First-principles data

Task: estimate the PBEsol on HSE06 geometries result for a substitutional indium impurity at the hafnium site in HfO₂ (Pca2₁, orthorhombic) (charge 0, spin 1/2, about C1 symmetry, nucleus: O with 3 Hf at 2.10 to 2.22 Å and 1 O at 2.32 Å, 2.32 Å from the atom with the most spin) (remark: a lower, rearranged state exists; the electron may be partly the host's own).
Answer: ¹⁷O A_iso -29.4 MHz, ¹⁷O anisotropic hfi parameter (A∥ − a)/2 -56.2 MHz, nuclear quadrupole coupling constant of ¹⁷O -4.76 MHz and Voronoi atomic spin population ρ 0.362 electrons

Q: What does PBEsol on HSE06 geometries give for a substitutional beryllium impurity at the gallium site next to a substitutional tin impurity at the gallium site in monoclinic Ga₂O₃ (charge +1, spin 1/2, on the Ga site with 4 O at a mean 1.84 Å and the Ga site with 6 O at a mean 2.00 Å, about Cs symmetry, nucleus: O with 1 Be at 1.95 Å and 2 Ga at 2.10 Å, with the most spin)?
A: The ¹⁷O A_iso is -26.7 MHz, the ¹⁷O anisotropic hfi parameter (A∥ − a)/2 is -95.8 MHz, the nuclear quadrupole coupling constant of ¹⁷O is -8.74 MHz and the Voronoi atomic spin population ρ is 0.665 electrons.

Q: What does r²SCAN on HSE06 geometries give for a substitutional tantalum impurity at the zirconium site next to hydrogen at an interstitial site in monoclinic O₂Zr (charge -1, spin 1/2, about C1 symmetry, nucleus: O with 3 Zr at 2.14 to 2.23 Å and 1 Ta at 2.23 Å, 2.23 Å from the atom with the most spin) (remark: in a test radical the isotropic part was over 25% off the all-electron value)?
A: The ¹⁷O A_iso is -2.99 MHz and the ¹⁷O anisotropic hfi parameter (A∥ − a)/2 is -3.09 MHz.

Q: What does DD-PBE0 on HSE06 geometries give for La on Hf's site next to Y on Hf's site in HfZrO4 (Pc) (polar orthorhombic phase, Hf and Zr in alternate (001) planes, charge -1, spin 1/2, about C1 symmetry, nucleus: O with 1 Zr at 2.07 Å, 1 O at 2.13 Å, 1 Y at 2.22 Å and 1 La at 2.29 Å, with the most spin) (remark: this charge is never the stable one)?
A: The ¹⁷O A_iso is -53.4 MHz, the ¹⁷O anisotropic hfi parameter (A∥ − a)/2 is -86.9 MHz, the nuclear quadrupole coupling constant of ¹⁷O is -9.40 MHz and the Voronoi atomic spin population ρ is 0.534 electrons.

Q: What does r²SCAN on HSE06 geometries give for a substitutional silver impurity at the silicon site in α-quartz O₂Si (P3₂21, trigonal) (charge +1, spin 1, about C1 symmetry, nucleus: O with 1 Si at 1.63 Å and 1 Ag at 1.89 Å, 2.88 Å from the atom with the most spin) (remark: a lower, rearranged state exists; may be spin-contaminated; in a test radical the isotropic part was over 25% off the all-electron value)?
A: The ¹⁷O A_iso is 3.80 MHz and the ¹⁷O anisotropic hfi parameter (A∥ − a)/2 is 13.7 MHz.

Task: estimate the DFT-HSE06 result for C on Al's site next to La on Al's site in alpha-Al2O3 (R-3c) (charge 0, spin 1/2, about C1 symmetry, nucleus: O with 3 Al at 1.79 to 1.84 Å, 2.45 Å from the atom with the most spin).
Answer: ¹⁷O A_iso -19.3 MHz, ¹⁷O anisotropic hfi parameter (A∥ − a)/2 -5.47 MHz, nuclear quadrupole coupling constant of ¹⁷O 3.76 MHz, EFG asymmetry parameter η 0.50, Voronoi atomic spin population ρ 0.033 electrons and s-projected spin magnetization within the atom's PAW sphere 0.002 electrons

Task: estimate the DD-PBE0 on HSE06 geometries result for Sc on Mg's site next to a vacancy of Mg in MgO (Fm-3m) (charge 0, spin 1/2, about Cs symmetry, nucleus: O with 5 Mg at 2.14 to 2.22 Å, with the most spin) (remark: HSE06, which gave the structure, may spread the hole too far).
Answer: ¹⁷O A_iso -53.3 MHz, ¹⁷O anisotropic hfi parameter (A∥ − a)/2 -124 MHz, nuclear quadrupole coupling constant of ¹⁷O -15.8 MHz and Voronoi atomic spin population ρ 0.847 electrons

Q: What does r²SCAN on HSE06 geometries give for a substitutional scandium impurity at the hafnium site in hafnon (HfO₄Si) (charge 0, spin 1/2, about C1 symmetry, nucleus: O with 1 Si at 1.59 Å, 1 Hf at 2.16 Å and 1 Sc at 2.31 Å, 2.52 Å from the atom with the most spin) (remark: a lower, rearranged state exists; in a test radical the isotropic part was over 25% off the all-electron value)?
A: The ¹⁷O A_iso is -9.18 MHz and the ¹⁷O anisotropic hfi parameter (A∥ − a)/2 is -12.0 MHz.